First-principles data

DFT-PBEsol run on MgPd5P [P4/mmm], Cd substituting for Mg, 1 in 4 finished: substitution energy = 0.96 eV
SevenNet-0 (machine-learned potential) run on hexagonal NbMoS₂Se₂ [P6̄m2], Sb incorporated on the Mo sublattice (SbMo), 1 out of 4 (remark: doubtful: it includes the strain energy of another functional's geometry) finished: substitution energy = 2.70 eV
DFT-PBEsol run on cubic Hf₃InN₄ [Pm3̄m], Mn incorporated on the In sublattice (MnIn), 1 out of 4 finished: substitution energy = -2.67 eV
DFT-PBEsol run on trigonal ordered In₀.₅Al₀.₅Sb [P3m1], Se incorporated on the Sb sublattice (SeSb) (site 3 of 6), 1 out of 18 (remark: doubtful) finished: substitution energy = -0.29 eV
LAK run on cubic barium tin oxide [Pm3̄m], In incorporated on the Sn sublattice (InSn), 1 out of 8 (remark: doubtful: it includes the strain energy of another functional's geometry) finished: substitution energy = 1.92 eV
r2SCAN+rVV10 run on rhombohedral PtHg₂GaPb₂ [R3̄m], Ag incorporated on the Pt sublattice (AgPt), 1 out of 4 (remark: doubtful: it includes the strain energy of another functional's geometry) finished: substitution energy = 0.89 eV
r2SCAN+SOC run on tetragonal niobium metal [I4/mmm], W at a substitutional site (WNb), doped at 1 in 32, biaxially strained by +1.5% in the (001) plane (remark: doubtful: it includes the strain energy of another functional's geometry) finished: substitution energy = -0.02 eV
PET-OMat-S (machine-learned potential) run on monoclinic GeSi₂N₄ [Pm], In incorporated on the Si sublattice (InSi) (site 1 of 4), 1 out of 8 finished: substitution energy = 5.66 eV
PET-OMAD-S (machine-learned potential) run on tetragonal Zn₃PbSn₂P₆ [P4̄m2], S incorporated on the P sublattice (SP) (site 2 of 3), 1 out of 12 finished: substitution energy = -0.34 eV
PET-OMat-S (machine-learned potential) run on orthorhombic ordered Ge₀.₂₅Si₀.₇₅ [Cmcm], P incorporated on the Si sublattice (PSi) (next to 1 Ge and 3 Si), 1 out of 24 finished: substitution energy = 0.14 eV
DFT-PBE run on L12 LaTl₃, Hg incorporated on the Tl sublattice (HgTl), 1 out of 24 finished: substitution energy = -0.01 eV
MACE-MPA-0 (machine-learned potential) run on cubic ordered Sn₀.₁₂₅Si₀.₈₇₅ [P4̄3m], Ga incorporated on the Sn sublattice (GaSn), 1 out of 4 finished: substitution energy = -0.39 eV
DFT-r2SCAN run on rhombohedral manganese monosulfide [R3̄m], Se incorporated on the S sublattice (SeS), 1 out of 14 (remark: doubtful: it includes the strain energy of another functional's geometry) finished: substitution energy = 0.49 eV
DFT-r2SCAN run on hexagonal tungsten sulfide selenide [P6̄m2], P incorporated on the S sublattice (PS) (site 2 of 2), 1 out of 12 (remark: doubtful: it includes the strain energy of another functional's geometry) finished: substitution energy = 1.82 eV
DFT-PBEsol run on trigonal ZrSiC₂ [P3m1], As incorporated on the C sublattice (AsC) (site 6 of 6), 1 out of 18 finished: substitution energy = -0.61 eV
PET-MAD-S 1.6 (machine-learned potential) run on monoclinic HfTa₂C₃ [C2/m], vanadium incorporated on the Ta sublattice, 1 out of 10 finished: substitution energy = 0.51 eV
DFT-r2SCAN run on monoclinic YLuTa₂O₈ [C2], Nb incorporated on the Ta sublattice (NbTa) (site 1 of 2), 1 out of 4 finished: substitution energy = 0.44 eV
vdW-DF-C09 run on rhombohedral InGaO₃ [R3̄], Zn incorporated on the Ga sublattice (ZnGa), 1 out of 8 (remark: doubtful: it includes the strain energy of another functional's geometry) finished: substitution energy = 2.81 eV
PBE+D3(BJ) run on InGaSe2 [P-3m1], Zn substituting for Ga, under -1.2% of biaxial strain in the (0001) plane, 1 in 8 (remark: doubtful) finished: substitution energy = 0.63 eV
DFT (LDA) run on cubic BaPtP [P2₁3], Rb incorporated on the Ba sublattice (RbBa), 1 out of 8 (remark: doubtful: it includes the strain energy of another functional's geometry) finished: substitution energy = 1.64 eV
DFT-PBE run on tetragonal Nb₄CN₂ [I4̄m2], P incorporated on the N sublattice (PN) (site 2 of 2), 1 out of 10 (remark: doubtful: it includes the strain energy of another functional's geometry) finished: substitution energy = 3.06 eV
DFT-PBEsol run on tetragonal ordered Ta₀.₅Nb₀.₅Al₃ [P4/mmm], Zr incorporated on the Nb sublattice (ZrNb), 1 out of 4 finished: substitution energy = -0.15 eV
PET-OMat-S (machine-learned potential) run on NaLiGaH2 [I4mm], Si substituting for Ga, 1 in 5 finished: substitution energy = 0.49 eV
DFT (LDA) run on nevskite (bismuth monoselenide) [P3̄m1], Sb incorporated on the Bi sublattice (SbBi) (site 2 of 3), 1 out of 18 (remark: doubtful: it includes the strain energy of another functional's geometry) finished: substitution energy = 0.28 eV
MACE-MPA-0 (machine-learned potential) run on rhombohedral ordered Sn₀.₁Si₀.₉ [R3m], Al incorporated on the Sn sublattice (AlSn), 1 out of 4 finished: substitution energy = -0.34 eV
PBEsol+D3(BJ) run on rhombohedral ordered Ba₀.₅Ca₀.₅F₂ [R3̄m], Lu incorporated on the Ba sublattice (LuBa), 1 out of 4 (remark: doubtful: it includes the strain energy of another functional's geometry) finished: substitution energy = 2.20 eV
r2SCAN+rVV10 run on tetragonal ordered Hf₀.₅Zr₀.₅O₂ [P4̄m2], Y incorporated on the Zr sublattice (YZr), 1 out of 4 (remark: doubtful: it includes the strain energy of another functional's geometry) finished: substitution energy = 2.58 eV
DFT-PBE run on tetragonal RhCuAl₄ [I422], Ni incorporated on the Rh sublattice (NiRh), 1 out of 4 (remark: doubtful: it includes the strain energy of another functional's geometry) finished: substitution energy = 0.77 eV
DFT-PBEsol run on rhombohedral TaNb₂N₃ [R32], C incorporated on the N sublattice (CN), doped at 1 in 12, biaxially strained by -1% in the (0001) plane (remark: doubtful) finished: substitution energy = 1.94 eV
PET-OMAD-S (machine-learned potential) run on TaMoSe2Te2 [P-6m2], Cl substituting for Te, 1 in 8 (remark: doubtful: it includes the strain energy of another functional's geometry) finished: substitution energy = -0.29 eV
MACE-MPA-0 (machine-learned potential) run on HfWN2 [P-6m2], V substituting for Hf, 1 in 9 finished: substitution energy = 0.02 eV
PBE+D3(BJ) run on trigonal ordered W₀.₅Mo₀.₅S₁.₅Te₀.₅ [P3m1], Ga incorporated on the W sublattice (GaW) (next to 3 S and 3 Te), 1 out of 6 finished: substitution energy = 2.93 eV